* Ge3C (space group P-4m2): MACE-MPA-0 (machine-learned potential) Debye temperature ΘD from the average sound velocity 336.1 K
* NaLiTaNbO6 (space group R3): SevenNet-0 (machine-learned potential) Debye temperature ΘD from the average sound velocity 434.4 K
* Ge2HfSiN4O2 (space group P1): SevenNet-l3i5 (machine-learned potential) Debye temperature ΘD from the average sound velocity 396.5 K
* ordered TiSn0.5Ge0.5O4 (space group P-1): MACE-MPA-0 (machine-learned potential) Debye temperature ΘD from the average sound velocity 661.6 K
* ordered Cd0.5Zn0.5GeO3 (space group R3): PBE Debye temperature ΘD from the average sound velocity 391.1 K
* ordered Si1.5Ge0.5N2O (space group P1): SevenNet-0 (machine-learned potential) Debye temperature ΘD from the average sound velocity 698.8 K
* Hg4SeS3 (space group Pmm2): Stillinger-Weber (force field) Debye temperature ΘD from the average sound velocity 192.3 K
* SiGeN2O (space group P21): PBEsol Debye temperature ΘD from the average sound velocity 625.7 K